Computed values

## orthorhombic Ti4ZnN2(010) slab in Cmcm, terminated by a half-occupied layer of Ti over Ti
DFT-r2SCAN results
Ti surface-atom displacement along the outward normal, referenced to the slab center: -0.34 Å

## orthorhombic ordered ZnTe0.8S0.2 in Imm2, Te-on-Zn antisite, site 2a at 0 0 0, in the growth that favours it most
r2SCAN+rVV10 with HSE06 band edges results
charge-state +2 formation energy (EF at the VB maximum): 1.41 eV
charge-state +1 formation energy (EF at the VB maximum): 1.23 eV
charge-state 0 formation energy (EF at the VB maximum): 1.40 eV
charge-state -1 formation energy (EF at the VB maximum): 2.68 eV
charge-state -2 formation energy (EF at the VB maximum): 4.06 eV

## tetragonal Ag2Zn(001) slab in I4/mmm, terminated by Ag over Zn
DFT-r2SCAN results
surface energy γ: 1.0 J m-2

## orthorhombic Mn3Sn2 in Pnma, dilute Cu solute
DFT-r2SCAN results
remark: it replaces Mn; with a chemical potential of -0.1 eV for the replaced atom
heat of solution ΔH_sol from the pure element: 0.03 eV

## Be2Te7Cl6 in Pnnm, O on Cl's site, site 8h at 0.14 0.15 0.15, in equilibrium with the phases into which the crystal would decompose
r2SCAN+rVV10 with HSE06 band edges results
charge-state +1 formation energy (EF at the VB maximum): 1.89 eV
charge-state 0 formation energy (EF at the VB maximum): 2.08 eV
charge-state -1 formation energy (EF at the VB maximum): 2.77 eV

## tetragonal In2TeSe4 in I4/m, native Se interstitial
r2SCAN+rVV10 with HSE06 band edges results
no. of unpaired e⁻ (charge +2): 0.00
no. of unpaired e⁻ (charge +1): 1
no. of unpaired e⁻ (charge 0): 0.00
no. of unpaired e⁻ (charge -2): 0.00

## orthorhombic Bi2TeO6(001) slab in Cmce, terminated by a half-occupied layer of Bi2Te over O
DFT-r2SCAN results
occupied surface-state energy relative to the VBM: 0.59 eV
mean in-plane tensile surface stress: -1.0 N/m

## hexagonal Mo9Se11 in P6_3/m, dilute Si solute
DFT-r2SCAN results
remark: it replaces Se; with a chemical potential of -1.12 eV for the replaced atom
heat of solution ΔH_sol from the pure element: 0.91 eV

## β-TiFeH(100) slab in Pmma, terminated by a half-occupied layer of H over TiFe
DFT-r2SCAN results
surface energy γ: 2.1 J m-2

## monoclinic NaMnCl5 in C2/c
r2SCAN+U+rVV10 results
net magnetization: 0.4 Bohr magnetons per atom

## ErFe2Si2 in I4/mmm, (101) surface, ending in half a plane of Er over Fe
DFT-r2SCAN results
vacuum work function: 3.4 eV

## monoclinic ZnVP2O7(110) slab in P2_1/c, terminated by O over O and ZnVO5, from the bulk band edges
r2SCAN+U results
electron affinity (EA): 2.3 eV

## Rb2GeS3 in C2/m, F on S's site, site 4i at 0.39 0 0.59, in the growth that favours it most
r2SCAN+rVV10 with HSE06 band edges results
charge-state +1 formation energy (EF at the VB maximum): -0.95 eV
charge-state 0 formation energy (EF at the VB maximum): 1.47 eV
charge-state -1 formation energy (EF at the VB maximum): 3.46 eV

## Hf2RhAl3 in R-3m, (01-12) surface, ending in half a plane of Hf over 2 Al and, on the other side, ending in half a plane of Hf over RhAl
DFT-r2SCAN results
mean E_surf: 2.10 J m-2
directionally averaged mean tensile surface stress f: 1.4 N/m

## tetragonal BaCdSbF(101) slab in P4/nmm, terminated by Ba over CdF
r2SCAN+rVV10 results
surface energy γ: 0.7 J m-2

## trigonal indium tellurate in P321, Sn atom occupying an In lattice site, site 3f at 0.71 0 0.5, in the growth that favours it most
r2SCAN with HSE06 band edges results
charge-state +1 formation energy (EF at the VB maximum): -2.57 eV
charge-state 0 formation energy (EF at the VB maximum): 0.49 eV

## rhombohedral ordered Cd0.8Zn0.2Se in R3m, Se-on-Zn antisite
r2SCAN+rVV10 with HSE06 band edges results
300 K emission peak width (FWHM) for capture of a CBM electron by the +1 charge state: 0.40 eV

## cubic aluminium nitride in Fm-3m, native N interstitial
r2SCAN with HSE06 band edges results
(2+/+) double donor level above the valence band: 0.19 eV
(2+/+) double donor level below the conduction band: 5.87 eV
acceptor ionization energy (0/-): 2.24 eV
(0/-) acceptor level below the conduction band: 3.82 eV

## La4PdO7 in C2/m, (010) surface, ending in La4PdO7 over La4PdO7
DFT-r2SCAN results
mean in-plane tensile surface stress: 1.2 N/m

## rhombohedral barium titanium oxide in R3m, H interstitial defect
DD-RSH-CAM results
remark: further charges may be stable
emission FWHM at 300 K for hole capture in charge state 0: 0.69 eV

## Pb2ZrTiO6 in R3m, Cr on Pb's site, site 3a at 0 0 0
r2SCAN with HSE06 band edges results
remark: further charges may be stable
no. of unpaired e⁻ (charge +4): 0.00
no. of unpaired e⁻ (charge +3): 1
no. of unpaired e⁻ (charge +1): 3
no. of unpaired e⁻ (charge 0): 4
no. of unpaired e⁻ (charge -1): 3

## epsilon-bismuth trioxide, S atom occupying an O lattice site, site 8e at 0.13 0.06 0.83
r2SCAN with HSE06 band edges results
no-phonon line energy for electron trapping by the defect in charge state +3: 2.57 eV
structural relaxation energy after a defect of charge +3 captures an electron: 0.95 eV
mean phonon energy Eph for capture of an electron by the +3 charge state: 41 meV
HR factor S, lower limit (e⁻ capture, charge state +3): 23.0
classical nonradiative multiphonon (NMP) barrier for electron capture in charge state +3: 0.70 eV
emission peak energy for radiative electron capture in charge state +3: 1.62 eV

## tetragonal ordered BeTe0.5Se0.5 in I-42d, Te vacancy
r2SCAN with HSE06 band edges results
no-phonon line energy for electron trapping by the defect in charge state +2: 1.49 eV
structural relaxation energy after a defect of charge +2 captures an electron: 0.36 eV
mean phonon energy Eph for capture of an electron by the +2 charge state: 28 meV
HR factor S, lower limit (e⁻ capture, charge state +2): 12.9
classical nonradiative multiphonon (NMP) barrier for electron capture in charge state +2: 0.88 eV
emission peak energy for radiative electron capture in charge state +2: 1.13 eV

## rhombohedral Ba3CaRhO6 in R-3c, neutral Ba vacancy, Ba-rich
DFT-r2SCAN results
formation energy before relaxation: 7.78 eV
ΔM_tot: 2 μB